alpha-quartz SiO2 (P3221), interstitial H, in its lowest form at each charge / DD-r2SCAN (remark: not checked against measurements) / lowest principal value of the defect elastic dipole, q = -1, Fermi energy at the valence-band maximum (expansion positive): -3.5 eV / intermediate principal double-force moment of the defect (elastic dipole, positive = expansive), charge -1, Fermi level at the top of the valence band: 6.8 eV / most positive principal value of the elastic dipole tensor for charge state -1, Fermi level pinned at the VBM (positive for an expansive defect): 8.8 eV
gas-phase dissociation C5Me5⁺ → C10H14 (SMILES C=C1C(C)=C(C)C(C)=C1C) + H⁺, parent molecule: pentamethylcyclopentadienyl radical / ωB97M-V//ωB97X-D3(BJ) (remark: not checked against measurements) / E_diss at 0 K: 8.83 eV
Pca2₁ Hf0.5Zr0.5O2, (001) thin film under +3% biaxial strain, one quasirandom Hf16Zr16O64 supercell / r2SCAN+rVV10 (remark: not checked against measurements) / unit-cell dimension a: 5.408 Å / lattice constant b: 5.191 Å / unit-cell edge c: 4.983 Å
otherwise H-covered Si(001)-2×1, reaction GaCl3(g) → GaCl2* + Cl* (dissociative adsorption) at neighbouring atoms of two dimers in one row (bare Si and bare Si), 2.36 nm² cell / r2SCAN+rVV10 / ZPE contribution to the overall reaction energy, from the separated reactants to the product: 0.04 eV